Simulation summary

1. NbW2MoS8 in Pmm2, +1% biaxial strain in the (010) plane: PBE+D3(BJ) distance from molybdenum to the furthest atom in its first coordination sphere 2.425 Å, relative change in the (010) interplanar spacing -0.248 %